Calculated properties

compound & system & functional & remark & energy difference from the polar Pca2_1 phase, E − E(Pca2_1) [meV per formula unit] \\
\hline
Hf0.5Zr0.5O2:Al,Cl (P21/c monoclinic) with 6.25% cation-site Al and 3.12% anion-site Cl & stress-free, Hf15Zr15Al2O62Cl2 SQS supercell, one configuration & LDA & not checked against measurements & -42.4 \\
sodium-doped tetragonal HfO2 (space group P42/nmc) with Na on 6.25% of its cation sites and compensating vacancies on 4.69% of its O sites & stress-free, Hf30Na2O61 SQS supercell, one configuration & LDA & the same calculation in r2SCAN+rVV10 missed its lab check; the tetragonal cell is distorted, and is tetragonal only on average & -48.0 \\
strontium and molybdenum co-doped ZrO2, monoclinic P21/c polymorph, 6.25% and 6.25% of cation sites respectively & stress-free, Zr28Sr2Mo2O64 SQS supercell, one configuration & LDA & not checked against measurements & -19.2 \\
Al-doped monoclinic Hf0.75Zr0.25O2 (P21/c) with Al on 12.5% of cation sites and charge-compensating vacancies on 3.12% of O sites & stress-free, Hf21Zr7Al4O62 SQS supercell, one configuration & LDA & not checked against measurements & -51.3 \\
Tm-doped monoclinic HfO2 (P21/c) with Tm on 12.5% of cation sites and charge-compensating vacancies on 3.12% of O sites & stress-free, Hf28Tm4O62 SQS supercell, one configuration & HSE06 on r2SCAN+rVV10 geometries & not checked against measurements & -45.2 \\
antipolar orthorhombic (Pbca) HfO2 with Ho on 6.25% of the cation sites and compensating vacancies on 1.56% of the O sites & stress-free, one quasi-random Hf30Ho2O63 cell & LDA & not checked against measurements & -10.7 \\
(Sr, W)-codoped t-HfO2 (P42/nmc) with dopants on 6.25% and 6.25% of cation sites, respectively & stress-free, Hf28Sr2W2O64 SQS supercell, one configuration & r2SCAN+rVV10 & this method missed its lab check; the tetragonal cell is distorted, and is tetragonal only on average & 5.2 \\
antipolar orthorhombic ZrO2 (space group Pbca) with substitutional strontium at 3.12% of cation sites, charge-compensating vacancies at 1.56% of O sites and uncompensated vacancies at another 3.12% of O sites & stress-free, Zr31SrO61 SQS supercell, one configuration & HSE06 on r2SCAN+rVV10 geometries & not checked against measurements & -5.6 \\